Calculations on Nb11Os (Immm) (at 3 GPa) with r²SCAN yield a distance from osmium to the furthest atom in its first coordination sphere of 2.803 Å and a (V − V0)/V0 of -1.527 %.